Simulation summary

Calculations on a pair made of an Al atom occupying a Hf lattice site and a La atom occupying a Hf lattice site in HZO in Pc, #7 (polar orthorhombic phase, Hf and Zr in alternate (001) planes, charge -1, spin 1/2, about C1 symmetry, nucleus: Zr with 7 O at 2.06 to 2.29 Å, 3.55 Å from the atom with the most spin) with DFT-HSE06 (remark: this charge is never the stable one; the isotropic part is numerically unsure by about 3 MHz; the isotropic part lacks core polarization) yield a ⁹¹Zr isotropic hyperfine coupling constant of 3.77 MHz.
Calculations on an Ir atom occupying a Zr lattice site in monoclinic zirconium dioxide (charge 0, spin 1/2, about C1 symmetry, nucleus: Zr with 7 O at 2.05 to 2.26 Å, 3.2 Å from the atom with the most spin) with r2SCAN on HSE06 geometries (remark: hardly checked against measurements for such a metal; the isotropic part is numerically unsure by about 3 MHz; the isotropic part lacks core polarization; in a test radical the isotropic part was over 25% off the all-electron value) yield a ⁹¹Zr isotropic hyperfine coupling constant of -15.7 MHz.
Calculations on a pair made of a C atom occupying an O lattice site and a Zr atom occupying a Hf lattice site in monoclinic hafnia in P21/c, #14 (charge -1, spin 1/2, on the O site with 4 Hf at a mean 2.20 Å, about C1 symmetry, nucleus: Zr with 6 O at 2.06 to 2.30 Å and 1 C at 2.18 Å, part of the defect, 2.18 Å from the atom with the most spin) with DD-PBE0 on HSE06 geometries (remark: this charge is never the stable one; the isotropic part is numerically unsure by about 3 MHz; the isotropic part lacks core polarization) yield a ⁹¹Zr isotropic hyperfine coupling constant of -42.5 MHz.
Calculations on a vacancy of Si in ZrSiO4 in I41/amd (charge 0, spin 1, about C1 symmetry, nucleus: Zr with 8 O at 1.97 to 2.37 Å, 4.27 Å from the atom with the most spin) with PBEsol on HSE06 geometries (remark: a lower, rearranged state exists; the state is in doubt; the isotropic part is numerically unsure by about 3 MHz; the isotropic part lacks core polarization) yield a ⁹¹Zr isotropic hyperfine coupling constant of -5.55 MHz.